PET-OMAD-S+D3(BJ) (machine-learned potential) predicts that a two-dimensional (2D) nanosheet of ordered WS1.5Se0.5 (P2_1/m, #11) (1 layer) has a cleavage energy E_cl of 0.89 J m⁻².
r²SCAN+D3(BJ) predicts that a sheet of Sb6SSe3Te5 (Cm) (1 layer) has a cleavage energy E_cl of 0.31 J m⁻².
r²SCAN+D3(BJ) gives a two-dimensional (2D) nanosheet of NbSe2IBr (P-1, #2) (2 layers) a cleavage energy E_cl of 0.28 J m⁻².
r²SCAN+D3(BJ) gives a two-dimensional (2D) nanosheet of VS2 (Cmce, #64) (2 layers) a cleavage energy E_cl of 0.45 J m⁻².
r²SCAN+rVV10+SOC gives a sheet of Sn2Te3 (R-3m) (2 layers) (remark: doubtful) a cleavage energy E_cl of 0.34 J m⁻².
SevenNet-l3i5+D3(BJ) (machine-learned potential) gives a two-dimensional (2D) nanosheet of InSbSeTe2 (R-3m, #166) (1 layer) a cleavage energy E_cl of 0.41 J m⁻².
rVV10 predicts that a two-dimensional (2D) nanosheet of Hf2ZrS4Te2 (C2/m, #12) (2 layers) has a cleavage energy E_cl of 0.36 J m⁻².
rVV10 predicts that a two-dimensional (2D) nanosheet of TiCl2 (R3m, #160) (1 layer) has a cleavage energy E_cl of 0.33 J m⁻².
DFT (LDA) gives a two-dimensional (2D) nanosheet of V2S (P4/nmm, #129) (3 layers) a cleavage energy E_cl of 0.59 J m⁻².
rVV10 predicts that a sheet of SnWMoS6 (Cm) (2 layers) has a cleavage energy E_cl of 0.43 J m⁻².
PET-MAD-S 1.6+D3(BJ) (machine-learned potential) predicts that a two-dimensional (2D) nanosheet of gamma-InSe (R3m, #160) (1 layer) has a cleavage energy E_cl of 0.30 J m⁻².
SevenNet-l3i5+D3(BJ) (machine-learned potential) gives a two-dimensional (2D) nanosheet of Sb3AsS6 (Pmc2_1, #26) (2 layers) a cleavage energy E_cl of 0.57 J m⁻².
PET-OMAD-S+D3(BJ) (machine-learned potential) gives a two-dimensional (2D) nanosheet of ScSb5Se6Te3 (Cm, #8) (2 layers) a cleavage energy E_cl of 0.76 J m⁻².
HSE06+D3 predicts that a two-dimensional (2D) nanosheet of SrS2O6 (R3, #146) (2 layers) has a cleavage energy E_cl of 0.10 J m⁻².
rev-vdW-DF2 gives a two-dimensional (2D) nanosheet of Bi3Te4 (R-3m, #166) (1 layer) a cleavage energy E_cl of 0.38 J m⁻².
rVV10 gives a two-dimensional (2D) nanosheet of MoTe2 (P-6m2, #187) (4 layers) a cleavage energy E_cl of 0.33 J m⁻².